Within rev-vdW-DF2, solid Hf(acac)3(OiPr) (molecular crystal, space group Pna21, 4 formula units per primitive cell, hypothetical packing copied from the Zr analogue) is found to have an average hafnium–oxygen bond length of 2.139 Å, a shortest intermolecular d(C···H) of 2.71 Å, a shortest intermolecular d(O···H) of 2.48 Å, a shortest intermolecular hydrogen–hydrogen contact distance of 2.29 Å and a shortest intermolecular d(Hf···C) of 4.19 Å. solid Hf(C16H34N2O2)(OiPr)2 (C16H34N2O2 has SMILES CN(CCN(C)CC([O-])C(C)(C)C)CC([O-])C(C)(C)C) (hypothetical P-1 molecular crystal with 2 formula units in the primitive cell, packing taken from the Ti analog) was studied in rev-vdW-DF2, where its average hafnium–oxygen bond length equals 2.002 Å, its average hafnium–nitrogen bond length equals 2.423 Å, its shortest intermolecular hydrogen–hydrogen contact distance equals 2.16 Å, its shortest intermolecular d(C···H) equals 2.82 Å and its shortest intermolecular d(O···H) equals 2.73 Å. solid Hf(C12H14NO)2(NMe2)2 (C12H14NO has SMILES CC([O-])=CC(C)=Nc1ccc(C)cc1) (molecular crystal, space group P21/c, 4 formula units per primitive cell) was studied in rev-vdW-DF2, where its average hafnium–oxygen bond length equals 2.053 Å, its average hafnium–nitrogen bond length equals 2.218 Å, its shortest intermolecular d(C···H) equals 2.71 Å, its shortest intermolecular carbon–carbon contact distance equals 3.36 Å and its shortest intermolecular hydrogen–hydrogen contact distance equals 2.23 Å.